amorphous Si3N4 with 4.3 NH2 and 4.3 NH per nm², carrying the product of Ru(PhEt)(Et-chd) → Ru(PhEt)* + Et-chd, H2 adsorbed, surface cell area 1.16 nm², p = 10 Pa | transition-state theory on r²SCAN+rVV10 (remark: not checked against measurements; includes a rearrangement of the surface; one patch of a glass that a learned potential made; the precursor's own reaction is doubtful; the reference surface relaxed to a lower form; the slab has a lower form) | log10 of the equilibrium fractional coverage by the intact molecule, ignoring reactions (250 °C): -6.1
(101) face of α-cristobalite (SiO2) bearing 4.9 chlorine atoms per square nanometer, reaction RuO4 → RuO4 (which only trades O with the surface, and is left with no bond to it), simulation cell cross-section 1.63 nm² | r²SCAN+rVV10 | Ru-O distance at the transition state (a bond that the reaction forms): 2.04 Å | O-Si distance at the transition state (a bond that the reaction forms): 1.67 Å | O-Si distance at the transition state (a bond that the reaction breaks): 2.55 Å | lower bound on the transition state's imaginary frequency: 71 cm-1